Calculated properties

Au2Ge2BiSb in Pm, -1% axial strain in the [001] direction
functional: r2SCAN+SOC
near-Fermi-level density of states (DOS, window half-width ≈ 0.2 eV): 0.428 states/eV per atom

Ba2SnGe in Amm2, +2.25% biaxial strain in the (001) plane, other dimensions held
functional: HSEsol
near-Fermi-level density of states (DOS, window half-width ≈ 0.2 eV): 0.261 states/eV per atom
avg. Fermi velocity v_F: 3.112 10⁵ m/s
E(ε) − E(0): 8.648 meV/atom
average in-plane stress (tensile positive): 1.639 GPa